Simulation summary

| compound | case | functional | remark | result |
|---|---|---|---|---|
| N2(ads) on Ir(111) with an initial EtCp coverage of 1.9 per nm² | 1.61 nm² surface supercell | rev-vdW-DF2 | - | net charge of the adsorbed species by Bader analysis -0.28 e; adsorbate-induced work function change 0.11 eV; top harmonic vibrational frequency of the adsorbed species 2084 1/cm |
| Cu(dmap) adsorbed on Al/Cu-terminated η2-CuAl(001) (axes b < c < a) | dmap: 1-dimethylamino-2-propoxide | rev-vdW-DF2 | - | net charge of the adsorbed species by Bader analysis -0.81 e; adsorption-induced work function shift Δφ for a surface area of 1.23 nm² per adsorbate -0.98 eV; top harmonic vibrational frequency of the adsorbed species 3035 1/cm |
| Rh(cyclo[CCHCHCHCH]) adsorbed on Al/Rh-terminated RhAl(110) precovered with 2.0 Al(CH3) per nm² | 1.01 nm² cell | rev-vdW-DF2 | an adsorbed state may be short-lived | net charge of the adsorbed species by Bader analysis -1.88 e; adsorbate-induced work function change -0.19 eV; top harmonic vibrational frequency of the adsorbed species 3152 1/cm |
| atomic O adsorbed on Mo(110) precovered with 3.6 PF3 per nm² | 1.12 nm² cell | rev-vdW-DF2 | - | net charge of the adsorbed species by Bader analysis -1.06 e; adsorbate-induced work function change 0.19 eV; top harmonic vibrational frequency of the adsorbed species 496 1/cm |
| PF3 adsorbed on Ru/Si-terminated CsCl-type RuSi(110) precovered with 6.2 P per nm² | 0.97 nm² cell | rev-vdW-DF2 | - | net charge of the adsorbed species by Bader analysis -0.01 e; adsorbate-induced work function change -0.03 eV; top harmonic vibrational frequency of the adsorbed species 829 1/cm |
| CCCC(CF)O adsorbate on Al/Cu-terminated θ-phase CuAl2(101) | - | rev-vdW-DF2 | the surface itself rearranges | net charge of the adsorbed species by Bader analysis -4.42 e; adsorption-induced work function shift Δφ for a surface area of 1.41 nm² per adsorbate 0.16 eV; top harmonic vibrational frequency of the adsorbed species 1334 1/cm |
| SiH3SiH2SiH2 adsorbed on a silicon-terminated C54 TiSi2(111) surface already carrying 1.7 C6H6 per square nanometer | 1.82 nm² surface supercell | rev-vdW-DF2 | an adsorbed state may be short-lived | net charge of the adsorbed species by Bader analysis -0.59 e; adsorbate-induced work function change 0.24 eV; top harmonic vibrational frequency of the adsorbed species 2107 1/cm |
| cyclo[CH(SiI)CHCHCHCH] on the Mo/Si-terminated tetragonal MoSi2(110) surface | - | rev-vdW-DF2 | some starts fell apart, so it may be short-lived | net charge of the adsorbed species by Bader analysis -1.59 e; adsorption-induced work function shift Δφ for a surface area of 1.25 nm² per adsorbate -0.28 eV; top harmonic vibrational frequency of the adsorbed species 3088 1/cm |
| Ti(N(CH3)2)2Cl adsorbed on Al-terminated Al3Ti(110) precovered with 8.6 C per nm² | 1.4 nm² surface supercell | rev-vdW-DF2 | the surface itself rearranges; the layer rearranges into a higher form than its reference, and a lower one may exist; an adsorbed state may be short-lived; the layer has a lower arrangement that the search missed; may include a further rebuilding of the surface | net charge of the adsorbed species by Bader analysis -0.83 e; adsorbate-induced work function change -0.52 eV; top harmonic vibrational frequency of the adsorbed species 3001 1/cm |
| CHCHC on Al-terminated D0₂₃-ZrAl3(110) | - | rev-vdW-DF2 | - | net charge of the adsorbed species by Bader analysis -2.88 e; adsorption-induced work function shift Δφ for a surface area of 1.47 nm² per adsorbate -0.21 eV; top harmonic vibrational frequency of the adsorbed species 3000 1/cm |
| adsorbed RuCl2(CO)3 on the aluminum-terminated (100) surface of RuAl already bearing 1.9 CH3CH(CH2)CH3 per square nanometer | 1.07 nm² surface supercell | rev-vdW-DF2 | it may split as it lands | net charge of the adsorbed species by Bader analysis -1.81 e; adsorbate-induced work function change 0.75 eV; top harmonic vibrational frequency of the adsorbed species 2022 1/cm |
| IrCl(CO)3* on Al/Ir-terminated IrAl(110) precovered with 5.9 CH3/nm² | 1.02 nm² surface supercell | rev-vdW-DF2 | - | net charge of the adsorbed species by Bader analysis -1.02 e; adsorbate-induced work function change 0.63 eV; top harmonic vibrational frequency of the adsorbed species 2026 1/cm |